Calculated properties

| Formula | Symmetry | Case | Functional | Remark | Result |
|---|---|---|---|---|---|
| C1 Hf1 | #225 | Re(i) migration | RPBE on r2SCAN geometries | not checked against measurements | migration energy for three-dimensional diffusion 0.54 eV; dissolution energy of Re at the rate-limiting saddle point (reference: bulk rhenium) 10.15 eV |
| α-CaF2 | - | H interstitial (H(i)), charge -1, Oh symmetry | RPBE at r2SCAN's lattice | - | interatomic distance d_H–F from the defect H, averaged over 8 adjacent F atoms 2.500 Å |
| a free-standing (111) film of 6 cation layers cut from polar orthorhombic (Pca21) Hf0.5Zr0.5O2 | - | polar axis c, Hf and Zr in alternate planes, with 1 × (OH⁻ added on the positive face and H⁺ added on the negative face), doped with 1 Ge for Hf per 45 Å² cell, dopants in the outermost cation layer at the polarization's positive face | r2SCAN+rVV10 | not checked against measurements; sensitive to the arrangement of H; the k-mesh can miss a band edge | ionization energy at the positive polar face 7.77 eV; VBM depth below the vacuum level of the negative polar face 5.99 eV; electron affinity χ of the positively poled surface 3.66 eV; depth of the conduction band minimum below the vacuum level of the negative polar face 1.89 eV; computed bandgap (counting any surface states) 4.10 eV |
| the reaction NH3* → NH2* + H* on Rh(111) precovered with 1.3 hfac per nm² | - | 1.57 nm² cell, hfac: hexafluoroacetylacetonate | rev-vdW-DF2 | not checked against measurements | surface reaction energy ΔE, each adsorbate in its own cell 0.44 eV |
| Ir(acac)(CO)2 + AlH(CH3)2 → IrH(CO)2 + Al(acac)(CH3)2 (gas phase) | - | acac: acetylacetonate | transition-state theory with Eckart tunneling on ωB97M-V//ωB97X-D3(BJ) | not checked against measurements; a lower saddle may exist; overstated, as the saddle lies below the reactants | decadic logarithm of the reaction rate constant in cm³ per molecule per second at 100 °C in the high-pressure limit -9.5; decadic logarithm of the reaction rate constant in cm³ per molecule per second at 200 °C in the high-pressure limit -9.8; decadic logarithm of the reaction rate constant in cm³ per molecule per second at 300 °C in the high-pressure limit -10.6; decadic logarithm of the reaction rate constant in cm³ per molecule per second at 400 °C in the high-pressure limit -11.2 |
| amorphous InGaZnO4 with 6.9 OH per nm² | - | band of the symmetric C-H stretch of CH3 bonded to Ga (one mode per cell) at the reacting site after the step O-GaMe2* + H2O → O-GaMe(OH)* + CH4 (earlier: GaMe3 binds at O-H and loses Me as CH4), 1.2 nm² cell | rev-vdW-DF2 | such values missed their lab check in r2SCAN+rVV10; one small patch, and a learned potential made the glass; the product may have lower forms | ν̃_harm 2961 1/cm |
| Hf1 O4 Zr1 | #7 | Y–La complex (Y(Hf)–La(Hf)), polar orthorhombic phase, Hf and Zr in alternate (001) planes, charge -1, spin 1/2, about C1 symmetry, nucleus: Zr with 7 O at 2.03 to 2.28 Å, 2.07 Å from the atom with the most spin | DD-PBE0 on HSE06 geometries | this charge is never the stable one; the isotropic part lacks core polarization | anisotropic component (A∥ − A_iso)/2 of the ⁹¹Zr hyperfine tensor 0.66 MHz |
| single Sb atom adsorbed on monolayer MoSe2 | - | adsorption only, no surface reaction | r2SCAN+rVV10 | this method missed its lab check | binding energy relative to the free atom (positive = bound) 0.27 eV |
| surface-hydroxylated anatase TiO2(001) (4.7 OH_t/nm²) | - | C atom (bonded to 3 H and N; one of 2 alike) of intact adsorbed HNMe2, adsorbate coverage of 0.78 per nm² | r2SCAN on r2SCAN+rVV10 geometries | the real surface's full reconstruction is left out; at best metastable, as a reacted form is lower | C Bader charge (ground state) 0.34 e; Bader charge on C in the core-hole state, including the charge of the hole -0.79 e; number of electrons gained by the adsorbate on core-hole formation from Bader analysis, which overestimates the charge transfer 0.14; spread of initial-state C 1s binding-energy shifts over like sites (maximum minus minimum) 0.25 eV |
| 3C-SiC:Tl (F-43m, [Tl] = 1.5×10²¹ cm⁻³, 3.12% of C sites) | - | periodic neutral impurities, r2SCAN lattice of the undoped host, spin-orbit coupling neglected | LAK on r2SCAN geometries | not checked against measurements | computed lowest min.-spin in-gap IB mean energy, E − E_VBM 1.80 eV; computed bottom of the lowest minority-spin dopant-induced band in the gap, with respect to the VBM 1.67 eV; computed upper edge of the lowest minority-spin in-gap impurity band above the VBM 2.13 eV; occupancy of the lowest minority-spin impurity band in the band gap 99 %; percentage of the lowest minority-spin impurity band in the gap residing on Tl 29 %; contribution of the neighbors of Tl to the lowest minority-spin impurity band in the gap 27 % |
| unmodified tantalum (110) | - | ordered monolayer of the carboxylic acid C13H23F3O2 (R-COOH → RCOO* + ½ H2, R = 12,12,12-trifluorododecyl), molecular coverage 3.26 nm⁻², 1 per periodic cell | rev-vdW-DF2 | this kind of calculation missed its lab check; such changes were mostly too negative; a carboxylate has bent over, and binds through its carbon too | WF shift vs. uncoated substrate -0.67 eV |
| Ir1 Si1 | #62 | F(i) migration, F on the Si site with that atom kicked out in the ground state, along the fastest diffusion direction, [010] | r2SCAN + harmonic transition-state theory | not checked against measurements; the barrier along one axis is at rougher settings; one hop wasn't confirmed by a DFT saddle, so a barrier may be higher; most of the impurity would be trapped at vacancies, so a measured diffusivity would be lower | log₁₀[D(100 °C)/(m² s⁻¹)] -14.1; log₁₀[D(400 °C)/(m² s⁻¹)] -11.1; log₁₀[D(800 °C)/(m² s⁻¹)] -9.7; activation energy for diffusion from the Arrhenius slope at 400 °C 0.49 eV; base-10 logarithm of the Arrhenius prefactor for diffusion in m²/s at 400 °C -7.5 |
| amorphous In-Ga-Zn-O (In:Ga:Zn = 2:1:2) | - | O atom (neighbours Ga at 1.95 Å (which has 4 O), Ga at 1.99 Å (4 O), Zn at 2.11 Å (5 O), In at 2.33 Å (5 O); 1.64 Å from the defect) at an O vacancy (charge +2; the missing O was bonded to 2 In, 1 Ga and 1 Zn; nearest metals Ga at 1.6 Å, Zn at 1.9 Å, In at 2.5 Å, In at 2.7 Å and In at 3.3 Å), 1 eV smearing, energy calibration from the experimental ZnO peak position | r2SCAN with a full core hole | such values missed their lab check; a learned potential made the glass; includes a lasting rearrangement of the glass | O K-edge absorption onset at a cross section of 0.25 Mb 531.67 eV; centroid energy of the O K-edge absorption spectrum between 528 and 548 eV 538.70 eV; O K-edge XANES peak energy (peak 1 of 2) 532.9 eV; O K-edge NEXAFS peak energy (2nd peak out of 2) 545.4 eV |
| ferroelectric o-phase (Pca21) Hf0.5Zr0.5O2 (001) layer between two grounded Ti-terminated TiC (111) contacts | - | 8 cation planes thick, ordered alloy, rock-salt TiC strained to fit the film, abrupt single-domain model, polarization counted from cubic fluorite, polarized from bottom to top, with one O moved from the film's outermost layer into the electrode at the bottom interface, one per 79 Å², neutral cell | LDA on r2SCAN+rVV10 geometries | the same calculation in r2SCAN+rVV10 missed its lab check; an electrode reconstructed; the defect may be spread over several sites; the film became distorted at an interface | energy to remove that O from the film and insert it into the electrode 0.98 eV |
| Al-site P in the Σ5 (210)/[001] symmetric tilt GB of NiAl with the CsCl structure | - | 5.45 solute atoms/nm² | r2SCAN + Landauer transport | this method missed its lab check on pure metals' clean boundaries; may not be converged | solute-induced increase in specific grain boundary resistance 0.151 fΩ m²; resistance-area product 0.968 fΩ m²; average reflection probability R 49.6 %; areal Landauer conductance 0.5126 ×10¹⁵ S/m² |
| Mo((CH3)3CN)2(N(CH3)2)2 adsorbed on Mo(110) precovered with 2.3 (CH3)3CN per nm² | - | 1.75 nm² cell | optB88-vdW//rev-vdW-DF2 | a rough estimate, and no saddle; the path's top lies elsewhere | energy required to push the molecule through the adsorbed layer, relative to the gas 0.39 eV |
| aqueous conversion of [Hf(C4H3O6)(H2O)5]⁺ (dodecahedral, singlet, ligand bound by 1 alcohol O and 2 carboxyl O, protonated at alcohol O) to [Hf(C4H3O6)(H2O)4]⁺ (capped octahedral, singlet, ligand bound by 1 alcohol O and 2 carboxyl O, protonated at alcohol O) | - | balanced by liquid water; ligand, in any protonation state: L-tartrate | r2SCAN-D4/SMD//B3LYP-D4 with no outer waters | not checked against measurements | ΔG° at 25 °C 4.2 kJ mol⁻¹ |
| wurtzite ZnO | P63mc | P on O's site, net spin 0 μB at charge +1 and 1 μB at charge 0 | DFT-r2SCAN | one charge is never the lowest (negative U); the spin is unsure; this method missed its lab check | (+1/0) level relative to the valence band maximum 0.13 eV; (+1/0) level's depth below the conduction band minimum 1.13 eV |
| borosilicate glass (BSG) with 4 B atoms per 15 Si atoms (Si30B8O72 cell) | - | reaction Si-O + HCl → Si-Cl + H-O of one molecule with one Si-O bond, r(Si–O) = 1.62 Å, θ(Si–O–B) = 136°, one bond selected for low E_TS, attacked Si CN = 4 (O), leaving O CN = 1 (B) + 1 (Si) | r2SCAN on r2SCAN+rVV10 geometries | barely checked against measurements; the glass is a bond-switching model; probably about 0.2 eV too low, to judge by coupled cluster on molecules | transition-state energy relative to the gas-phase molecule and pristine glass 1.01 eV; reaction barrier measured from the molecule's most stable state beside the bond 1.09 eV |
| beta-Ga2O3 | - | Sn–In complex (Sn(Ga)–In(Ga)), charge +1, on the Ga site with 6 O at 1.94 to 2.07 Å, atom: Sn with 6 O at 2.01 to 2.11 Å, part of the defect | HSE06 ΔSCF on r2SCAN geometries | such values missed their lab check, which had only other elements | Sn 3d core-level shift with respect to Sn_Ga in the +1 charge state 0.01 eV |
| Sr-doped t-ZrO2 (P42/nmc) with 3.12% cation substitution, 1.56% charge-compensating and 3.12% uncompensated O vacancies per O site | - | unstressed, disorder represented by a single Zr31SrO61 quasirandom cell | HSE06 on r2SCAN+rVV10 geometries | not checked against measurements | computed bandgap (counting any defect levels) 1.99 eV |
| gas-phase dissociative ionization e⁻ + Nb(SiMe3)F4 → NbF4 + SiMe3⁺ + 2 e⁻ | - | - | ωB97M-V//ωB97X-D3(BJ) | not checked against measurements | reaction threshold energy from thermochemistry at 0 K 8.09 eV |
| nitrided SiO2 on the (0001) and (000-1) faces of 4H-SiC | - | Si atom (bonded to 3 C at 1.87 to 1.90 Å; 3.2 Å from the defect's centre; 0.8 Å into the 4H-SiC from the interface at the Si face (0001) of 4H-SiC) at an O vacancy with added H (charge 0; spin moment 1 μB; 1.6 Å into the amorphous SiO2 from the interface at the Si face (0001) of 4H-SiC) in a stack | r2SCAN ΔSCF on HSE06 geometries | atoms' shifts narrowly missed their lab check; one small model of the interface; the mean of any spin-split line; a lower structure may be missing; the frozen core made Si's shifts 12% too large in test molecules | Si 2p core-level shift relative to the same atom in the defect-free structure -0.73 eV |
| Al3 Ti1 | #139 | disorder due to antisite defects, D0₂₂, LRO parameter 0.89 (1 = perfect order, 0 = random), FM starting configuration, no lattice vibrations, orientation-averaged, spin channels conducting in parallel | r2SCAN + Kubo-Greenwood on PBEsol geometries | not checked against measurements; spin mixing could raise it; this functional tends to overestimate metals' moments; relaxed without spin | ρ_0 101 micro-ohm cm |